crystal, system, method, remark, Bader charge on the attacked P atom [e], partial charge (Bader) on the leaving O [e]
borophosphosilicate glass with three B and two P to 14 Si (modelled as Si28B6P4O75), "reaction P-O + H2S → P-SH + H-O of one molecule with one P-O bond, at one 1.58 Å bond picked for a low transition state, with the attacked P bonded to 4 O, and the leaving O to 1 P and 1 Si at an angle of 131° to the bond, before the molecule comes", r²SCAN+rVV10, the glass is a bond-switching model, 3.77, -1.59